DFT results

1. rhombohedral CaBi2HfO6 (R3, no. 146): r²SCAN bulk modulus 70 GPa
2. tetragonal BaLa4Mg5 (P4/mmm, no. 123): r²SCAN bulk modulus 29 GPa
3. tetragonal Fe3Al5 (P4/mmm, no. 123): r²SCAN bulk modulus 125 GPa
4. trigonal Sr2NiCu3Si2 (P3m1, no. 156): r²SCAN bulk modulus 74 GPa
5. rhombohedral Sc2RuGa3 (R-3m, no. 166): r²SCAN bulk modulus 126 GPa
6. cubic BaPtIn (P213, no. 198): r²SCAN bulk modulus 47 GPa
7. orthorhombic Ca2RuP4 (Pbca, no. 61): r²SCAN bulk modulus 90 GPa
8. tetragonal ScCuIn5 (P4/mmm, no. 123): r²SCAN bulk modulus 66 GPa
9. triclinic C5H10Cl2CuN4 (P-1, no. 2): r²SCAN+rVV10 bulk modulus 14 GPa
10. tetragonal Ti2Ir9Zn (P4/mmm, no. 123): r²SCAN bulk modulus 307 GPa
11. tetragonal Sr8Ag (I4/mmm, no. 139): r²SCAN bulk modulus 12 GPa
12. cubic Cs3Bi (cesium bismuthide) (Fm-3m, no. 225): r²SCAN+rVV10 bulk modulus 12 GPa
13. Bi3InTa4O16 (P1): r²SCAN bulk modulus 126 GPa
14. tetragonal YPd9Bi2 (P4/mmm, no. 123): r²SCAN bulk modulus 140 GPa
15. orthorhombic LiBC2O4F2 (Cmcm, no. 63): r²SCAN bulk modulus 18 GPa
16. orthorhombic KCuZrS3 (Cmcm, no. 63): r²SCAN bulk modulus 44 GPa
17. monoclinic SbSe2 (C2/m, no. 12): r²SCAN+rVV10 bulk modulus 29 GPa
18. Ni3CrTe4 (P-43m): r²SCAN bulk modulus 44 GPa
19. rhombohedral ScMg2HfPd4 (R-3m, no. 166): r²SCAN bulk modulus 123 GPa
20. rhombohedral NiInO3 (R3c, no. 161): r²SCAN+U bulk modulus 164 GPa
21. monoclinic La5Te6 (C2/m, no. 12): r²SCAN+rVV10 bulk modulus 45 GPa
22. trigonal Rb2NbF6 (P-3m1, no. 164): r²SCAN bulk modulus 30 GPa
23. monoclinic NiAu2InO6 (C2/c, no. 15): r²SCAN+U bulk modulus 144 GPa
24. triclinic Sm(NO3)3·6H2O (P-1, no. 2): r²SCAN+rVV10 bulk modulus 22 GPa